Computed values

HfZr₃O₈ (space group P4̄m2), -4.5% equibiaxial strain in (001), other strain components zero by GGA-PBE -> electron effective mass m* 0.96 m0